{"formula": "ZnBeSe2", "sg": "I-42d", "xc": "DFT-HSE06", "calculated E_g^dir [eV]": 3.58}